zinc-blende InP (No. 216), defect pair of oxygen substituting for phosphorus and beryllium substituting for indium, charge +2 by r2SCAN (remark: such values missed their lab check, which had only other elements; one k-point can split like atoms by about 0.3 eV) => initial-state P 2p core-level binding energy shift relative to the pristine crystal for an atom 2.7 Å from the defect center 1.49 eV, ΔE$_{B}$(P 2p) relative to the perfect crystal (initial state, mean of 2 atoms 2.9 Å from the defect centre) 0.12 eV, ΔE$_{B}$(In 3d) relative to the perfect crystal (initial state, mean of 2 atoms 4.0 Å from the defect centre) 1.11 eV, In 3d BE(defective) − BE(pristine), initial state only, 2-atom mean for the lower-valued of 2 kinds of site at 4.1 Å from the defect centre 0.23 eV, In 3d BE(defective) − BE(pristine), initial state only, single atom, higher-valued of 2 kinds of site at 4.1 Å from the defect centre 0.45 eV, initial-state In 3d core-level binding energy shift relative to the pristine crystal for an atom 4.3 Å from the defect center 1.09 eV